Within PBEsol, Gd2Co2Si5Ge (Amm2) is found to have an excess enthalpy over a mechanical mixture of I4mm GdCoSi3 and I4mm GdCoGe3 of -0.297 meV per atom, a νH of 0.254, an aggregate compressional wave velocity VP of 5.784 km s⁻¹, a polycrystalline shear wave velocity of 3.320 km s⁻¹ and a ΘD (elastic) of 438.9 K. Co2Gd2Si3Ge3 (C2) was studied in PBEsol+U (remark: doubtful: it includes the strain energy of another functional's geometry), where its excess enthalpy over a mechanical mixture of I4mm GdCoSi3 and I4mm GdCoGe3 equals 24.32 meV per atom.